Simulation summary

C dangling bond (backed by three Si, a C adatom over a second-layer C) with added OH near the interface of SiO2 on the polar faces of 4H-SiC, 0.4 Å into a-SiO2 from interface 1, SiO2/4H-SiC(0001) (Si face); TASK (remark: one site in one model; a metastable level in HSE06; a lower structure may be missing; the defect moves or rebonds away from this site; its depth differs with its charge; the same calculation in HSE06 missed its lab check); position of the +2/+1 charge transition level relative to the valence-band maximum of 4H-SiC: 0.55 eV; position of the +1/0 charge transition level relative to the valence-band maximum of 4H-SiC: 0.13 eV